Computed values

Mn2RuInN (P4/mmm) by HLE17 -> density of electronic states g(E) within roughly 0.2 eV on either side of the Fermi level 0.757 states/eV per atom, spin polarization P close to the Fermi level -16.43 %, max. atomic spin moment ms 3.517 μB
cubic SrVO3, +2.25% shear strain between [110] and [001] by revTPSS -> density of electronic states g(E) within roughly 0.2 eV on either side of the Fermi level 0.331 states/eV per atom
Ti2MnIr2PdGa2 (P-4m2) by PET-OMat-S (machine-learned potential) -> atomic volume 14 Å^3/atom
MgTiCdGa (Pmmm) by DFT (PBEsol) -> formation energy from the elements -0.2 eV atom⁻¹
Ti4FeAu3 (P4/mmm) by r2SCAN meta-GGA -> unit-cell parameter a 2.909 Å, c-axis length 14.90 Å, density 11.04 g/cm3, average nearest-neighbor distance 2.738 Å, min. Fe–1NN distance 2.540 Å, first-shell Fe bond distance (max.) 2.540 Å
Zr2TaMn3 (P4/mmm) by r2SCAN meta-GGA (remark: doubtful) -> max. atomic spin moment ms 3.036 μB
ZrPdGe2 (P4/nmm), on the lattice of ZrCoGe2 by DFT (PBEsol) -> density of electronic states g(E) within roughly 0.2 eV on either side of the Fermi level 0.466 states/eV per atom
Ni2Se3 (R-3m) by rev-vdW-DF2 -> density of electronic states g(E) within roughly 0.2 eV on either side of the Fermi level 0.481 states/eV per atom
FeCo2Zn (Fm-3m) by DFT (PBEsol) -> atomic volume 11 Å^3/atom
InGeSb (Cm), on the lattice of InSnSb by HSE06 hybrid DFT -> density of electronic states g(E) within roughly 0.4 eV on either side of the Fermi level 0.413 states/eV per atom
Ca2NiAsO6 (I4/m) by PBE+U -> total magnetic moment per atom 0.1 μB/atom
Hf2SnSSe5 (P3m1), -1% biaxial strain in the (0001) plane by rev-vdW-DF2 (remark: doubtful: the gap is so narrow that the bands may be inverted) -> electron effective mass 0.39 mₑ
YZrTaO6 (P-31c) by r2SCAN meta-GGA -> formation energy from the elements -3.6 eV atom⁻¹
Ni5Li2Sn (I4/mmm) by DFT (PBEsol) (remark: without LO-TO splitting) -> ω_max(Γ) 505 cm⁻¹
Pb5SnS3Te3 (P3m1), +2.4% uniaxial strain along [0001] by DFT (PBEsol) -> atomic volume 29 Å^3/atom
Ba5P2OSe (P4/mmm) by MS1 -> hole effective mass (harmonic mean over directions) 0.418 mₑ
Al7P6Sb (Cm) by r2SCAN meta-GGA -> density 2.729 g/cm3, average nearest-neighbor distance 2.386 Å, unit-cell parameter a 13.05 Å, unit cell dimension b 3.938 Å, c-axis length 11.81 Å, lattice angle β of the conventional cell 95.69 deg
Nb3In (P4/mmm) by HISS -> elastic stiffness coefficient c33 221.5 GPa, elastic stiffness coefficient c44 69.59 GPa, Poisson's ratio (Voigt–Reuss–Hill average) 0.311, polycrystalline longitudinal elastic wave velocity vl 5.413 km s⁻¹, speed of sound (shear waves, polycrystal) 2.835 km s⁻¹, Debye temperature from elastic wave velocities 356.3 K
Pd3Au2Sn3 (R-3m) by SOGGA11 -> atomic volume 19 Å^3/atom
Ca2BaI6 (P-31m), at 1 GPa by r²SCAN+rVV10 -> atomic volume 42 Å^3/atom
Ni3Ag2PtCu9 (Cm) by EAM (force field) (remark: without LO-TO splitting) -> ω_max(Γ) 262 cm⁻¹
Rh7Cd (Fm-3m) by DFT (PBEsol) -> K0 258 GPa
PbSi5C3Ge3 (P3m1) by PET-MAD-S 1.6 (machine-learned potential) (remark: without LO-TO splitting) -> ω_max(Γ) 829 cm⁻¹
NpRu2Ge2 (I4/mmm) by DFT (PBEsol) -> formation energy from the elements -0.2 eV atom⁻¹